First-principles data

Sn<sub>5</sub>MgO<sub>6</sub> (#8) / r²SCAN+D3(BJ) / theoretical band gap E<sub>g</sub>: 0.9 eV
ZrSe<sub>2</sub>, ultrathin sheet / DFT (PBEsol) / nearest-neighbor distance averaged over all atoms: 2.674 Å / geometric thickness (center to center of the outermost atoms): 3.158 Å / a-axis length: 3.738 Å / average distance from the Zr site to its 6 nearest neighbors: 2.674 Å